DFT results

Compound & System & Method & Remark & Result \\
\hline
interstitial H in amorphous In-Ga-Sn-Zn oxide (In:Ga:Sn:Zn = 2:1:1:2) & 145-atom sample no. 1 & HSE06 & a learned potential made the glass; the activation energy is too high, to judge by measurements on In-Ga-Zn oxides & long-range migration barrier from the deepest site (charge +1) 1.50 eV \\
a-In-Ti-O (In:Ti = 5:1) containing an H_i defect & 155-atom model no. 4 & HISS & a learned potential made the glass; the activation energy is too high, to judge by measurements on In-Ga-Zn oxides & long-range migration barrier from the deepest site (charge +1) 1.14 eV \\
H interstitial in amorphous SnO2 & 156-atom model no. 4 & r²SCAN & a learned potential made the glass; the activation energy is too high, to judge by measurements on In-Ga-Zn oxides & long-range migration barrier from the deepest site (charge +1) 1.27 eV \\
a-In-W-O (In:W = 5:1) containing an H_i defect & 165-atom model no. 1 & r²SCAN & a learned potential made the glass; the activation energy is too high, to judge by measurements on In-Ga-Zn oxides & long-range migration barrier from the deepest site (charge +1) 1.40 eV \\
a-In-Si-O (In:Si = 5:1) containing an H_i defect & 155-atom model no. 5 & HSE06 (relaxed in HSE06) & a learned potential made the glass; the activation energy is too high, to judge by measurements on In-Ga-Zn oxides & long-range migration barrier from the deepest site (charge +1) 1.24 eV \\
interstitial H in amorphous In-W-Zn oxide (In:W:Zn = 3:1:2) & 155-atom sample no. 4 & r²SCAN & a learned potential made the glass; the activation energy is too high, to judge by measurements on In-Ga-Zn oxides & long-range migration barrier from the deepest site (charge +1) 1.57 eV \\
interstitial H in amorphous In-Sn oxide (In:Sn = 9:1) & 153-atom sample no. 6 & HSE06 (relaxed in HSE06) & a learned potential made the glass; the activation energy is too high, to judge by measurements on In-Ga-Zn oxides & long-range migration barrier from the deepest site (charge +1) 1.48 eV \\
a-In-Ge-O (In:Ge = 5:1) containing an H_i defect & 155-atom model no. 5 & DD-PBE0 & a learned potential made the glass; the activation energy is too high, to judge by measurements on In-Ga-Zn oxides & long-range migration barrier from the deepest site (charge +1) 1.15 eV \\
O-site vacancy in amorphous quaternary In–Ga–Zn–O, In:Ga:Zn = 4:1:1 & 174-atom model no. 5 & DD-PBE0 & a learned potential made the glass; not checked against measurements; a lower path may be missing & long-range migration barrier from the deepest site (charge +2) 1.47 eV \\
O-site vacancy in amorphous quaternary In–Ga–Zn–O, In:Ga:Zn = 2:1:2 & 161-atom model no. 1 & HSE06 (relaxed in HSE06) & a learned potential made the glass; not checked against measurements; corrected for the glass's own relaxation & long-range migration barrier from the deepest site (charge +2) 1.59 eV \\
vacant O site in amorphous In2O3 & 180-atom model no. 2 & HISS & a learned potential made the glass; not checked against measurements; corrected for the glass's own relaxation & long-range migration barrier from the deepest site (charge +2) 1.52 eV \\
hydrogen interstitial (H_i) in a-In-Hf-Zn-O with In:Hf:Zn = 3:1:2 & 145-atom model no. 3 & HSE06 (relaxed in HSE06) & a learned potential made the glass; the activation energy is too high, to judge by measurements on In-Ga-Zn oxides & long-range migration barrier from the deepest site (charge +1) 1.26 eV \\